Simulation summary

hydroxylated wurtzite ZnO(0001) surface with 5.6 OH per nm² in bridge sites, C atom (in C2H5; bonded to 3 H and C) of reacted ZnEt2 (split into C2H5Zn (on O) and C2H5 (on Zn)), surface concentration Γ = 0.92 nm⁻²
functional: PBEsol ΔSCF on r2SCAN+rVV10 geometries
remark: its lab check passed, but had no case like this; the slab has an unscreened polarization field; the slab's own field lowers the top's lines by roughly 0.2 eV against the substrate's; other products may be lower
EB(C 1s) (adsorbate-free surface E_vac = 0, calibrated to one experimental line): 287.72 eV

theta-Al2O3 (C2/m), Ga on Al's site next to N on O's site, charge 0, spin 1/2, on the Al site with 4 O at a mean 1.77 Å and the O site with 3 Al at a mean 1.79 Å, about C1 symmetry, nucleus: O with 3 Al at 1.76 to 1.89 Å, 2.6 Å from the atom with the most spin
functional: HSE
atomic p spin population ρp (PAW sphere): 0.046 electrons

α-cristobalite SiO2(101) surface with 4.9 single silanols/nm², etch step (*O)SiF2(CH3) + HF(g) → *OH + SiF3(CH3)(g) (HF breaking the last Si-O back bond), 1.63 nm² surface cell
functional: r2SCAN+rVV10
E_HOMO of the reacted slab (E_vac = 0, any gas product removed): -8.30 eV
vacuum-aligned lowest unoccupied level of the product slab, free of gaseous products: -1.59 eV
Δμ⊥ per cell (outward positive, post-step minus pre-step surface, any gas product gone): -0.13 e Å

non-polar orthorhombic (Pbcn) HfO2 with Sr on 6.25% of the cation sites and Ta on 12.5% of the cation sites, stress-free, one quasi-random Hf26Ta4Sr2O64 cell
functional: HSE06 on r2SCAN+rVV10 geometries
remark: not checked against measurements
energy above the polar orthorhombic phase (Pca2_1): -29.6 meV per formula unit

monoclinic hafnia (P2_1/c), C_O-Ti_Hf, charge +1, spin 1/2, on the O site with 3 Hf at a mean 2.08 Å, about C1 symmetry, nucleus: O with 3 Hf at 2.03 to 2.13 Å, 2.82 Å from the atom with the most spin
functional: HSE
remark: this charge is never the stable one
atomic p spin population ρp (PAW sphere): 0.022 electrons

Cl_Si at the NiSi2(111)/3C-SiC(111) coincidence interface with Si termination on both sides, one solute per 1.13 nm² of interface, lattice-matched at 9:13 surface cells with a 13.9° twist, mismatch strain of 2.9% and 2.9% taken up by SiC
functional: r²SCAN
remark: not checked against measurements; an idealized interface, with no sites tried inside the SiC
segregation energy at the most stable site, relative to a substitutional site in bulk NiSi2 (negative = favorable segregation): -1.93 eV

elementary step *HCHO → *CH2 + *O on Rh(111) in the presence of 1.9 adsorbed MeCp per nm², surface cell area 1.57 nm²
functional: harmonic transition-state theory on rev-vdW-DF2
remark: this method missed its lab check on clean surfaces' barriers; any barrier to entering the layer is left out
log10 γ (reaction probability per gas-phase collision with the surface, no blocking by the layer, 300 °C): -3.8

polar orthorhombic (Pca21) Hf0.5Zr0.5O2 with Sn on 6.25% of the cation sites, (001) film, -2% biaxial strain, Hf15Zr15Sn2O64 SQS cell, homogeneous polarization switching via the tetragonal phase
functional: r2SCAN+rVV10
mean anion–cation relative displacement: 0.599 Å
effective charge of an anion over its travel: -2.02 e